First-principles data

Task: estimate the learned potential, on a structure that it relaxed and DFT didn't result for the AsNdRh₂ (010) surface (space group Cmcm, no. 63) (slab: large).
Answer: E_ads of CO (MLIP energy and geometry, no DFT relaxation) -1.86 eV

Task: estimate the learned potential, on a structure that it relaxed and DFT didn't result for the Ge₂Ir₂Nd (001) surface (space group P4/nmm, no. 129).
Answer: E_ads of CO (MLIP energy and geometry, no DFT relaxation) -2.22 eV

Task: estimate the learned potential, on a structure that it relaxed and DFT didn't result for the C₃Cr₂Er₂ (001) surface (space group C2/m, no. 12).
Answer: E_ads of CO (MLIP energy and geometry, no DFT relaxation) -2.05 eV

Q: What does learned potential, on a structure that it relaxed and DFT didn't give for the (111) surface of Pt5ZnAl2 (space group Cmmm)?
A: The E_ads of CO (MLIP energy and geometry, no DFT relaxation) is -1.57 eV.

Task: estimate the learned potential, on a structure that it relaxed and DFT didn't result for the Mo₃W₂ (001) surface (space group I4/mmm, no. 139).
Answer: E_ads of CO (MLIP energy and geometry, no DFT relaxation) -2.41 eV

Q: What does learned potential, on a structure that it relaxed and DFT didn't give for the CuGeHf (210) surface (space group Pnma, no. 62)?
A: The E_ads of CO (MLIP energy and geometry, no DFT relaxation) is -1.04 eV.

Task: estimate the learned potential, on a structure that it relaxed and DFT didn't result for the (010) surface of CrB-type NbB (space group Cmcm).
Answer: E_ads of CO (MLIP energy and geometry, no DFT relaxation) -3.22 eV

Task: estimate the learned potential, on a structure that it relaxed and DFT didn't result for the BiNi₂S (001) surface (space group Pmma, no. 51).
Answer: E_ads of CO (MLIP energy and geometry, no DFT relaxation) -0.13 eV

Q: What does learned potential, on a structure that it relaxed and DFT didn't give for the GeTi₂Zr (010) surface (space group Cmcm, no. 63) (slab: large)?
A: The E_ads of CO (MLIP energy and geometry, no DFT relaxation) is -1.47 eV.

Q: What does learned potential, on a structure that it relaxed and DFT didn't give for the I₆MnSn₂ (0001) surface (space group P3̄1m, no. 162) (slab: large)?
A: The E_ads of CO (MLIP energy and geometry, no DFT relaxation) is -0.09 eV.

Task: estimate the learned potential, on a structure that it relaxed and DFT didn't result for the NiP₂W (0001) surface (space group P6₃/mmc, no. 194).
Answer: E_ads of CO (MLIP energy and geometry, no DFT relaxation) -1.77 eV

Q: What does learned potential, on a structure that it relaxed and DFT didn't give for the Ir₅Sn₇ (211) surface (space group I4mm, no. 107)?
A: The E_ads of CO (MLIP energy and geometry, no DFT relaxation) is -2.16 eV.

Q: What does learned potential, on a structure that it relaxed and DFT didn't give for the RuTc (0001) surface (space group P6̄m2, no. 187)?
A: The E_ads of CO (MLIP energy and geometry, no DFT relaxation) is -1.55 eV.

Task: estimate the learned potential, on a structure that it relaxed and DFT didn't result for the FePd₆ (111) surface (space group C2/m, no. 12) (slab: large).
Answer: E_ads of CO (MLIP energy and geometry, no DFT relaxation) -1.676 eV

Task: estimate the learned potential, on a structure that it relaxed and DFT didn't result for the (012) surface of Ni2InGe (space group P21/m).
Answer: E_ads of CO (MLIP energy and geometry, no DFT relaxation) -1.17 eV

Task: estimate the learned potential, on a structure that it relaxed and DFT didn't result for the AlSiZr₂ (001) surface (space group Amm2, no. 38).
Answer: E_ads of CO (MLIP energy and geometry, no DFT relaxation) -1.64 eV